{"compound": "gas-phase reaction InH2(OSiMe3) → InH2 + OSiMe3", "method": "PBE0-D3(BJ)", "remark": "not checked against measurements", "bond dissociation enthalpy at 298 K [kJ/mol]": 384.5, "reaction entropy at 298 K and 1 bar [J/(mol K)]": 161}
{"compound": "the gas-phase dissociative ionization e⁻ + Ru(allyl)(CO)3 → Ru(allyl)(CO)2 + CO⁺ + 2 e⁻", "method": "ωB97M-V//ωB97X-D3(BJ)", "remark": "not checked against measurements", "thermochemical threshold energy at 0 K [eV]": 15.21}